DFT results

Formula  Space group  Functional  Remark  Net magnetic moment [μB per atom]
orthorhombic cesium potassium cobalt hydride (CsKCoH3)  No. 63  r²SCAN  -  0.00
orthorhombic holmium gallium aluminum silicide (Ho4Ga2AlSi2)  No. 63  r²SCAN  4f moments left out; the magnetic order is undecided  0.03
W7Ge3  P42/m  r²SCAN  -  0.00
Al(OH)F2  I41/amd  HSE  -  0.00
monoclinic NbCu2O4F  No. 14  r²SCAN  -  0.00
triclinic yttrium niobium oxide (Y2NbO5)  No. 2  r²SCAN  -  0.00
monoclinic yttrium bismuth iridium oxide (YBiIrO5)  No. 12  r2SCAN+rVV10  -  0.00
tetragonal V2CuSn intermetallic  No. 140  r²SCAN  -  0.00
orthorhombic potassium iron molybdenum oxide (K3FeMo2O9)  No. 63  r²SCAN  -  0.00
tetragonal calcium indium iodide (CaIn4I6)  No. 128  HSEsol  -  0.00
hexagonal gallium germanide (Ga2Ge7)  No. 187  r²SCAN  -  0.00
monoclinic praseodymium zinc manganese nitride (PrZn3MnN4)  No. 6  r²SCAN  4f moments left out; the magnetic order is undecided  0.19
triclinic copper vanadium sulfide (Cu3VS3)  No. 1  r2SCAN+rVV10  the magnetic order is undecided  0.00
monoclinic In2CuGeO6  No. 14  r²SCAN  -  0.00
orthorhombic bismuth manganese tin sulfide (Bi2MnSnS6)  No. 31  r2SCAN+rVV10  -  0.00
orthorhombic cadmium iron hafnium oxide (CdFe2HfO6)  No. 57  r2SCAN+U  -  0.00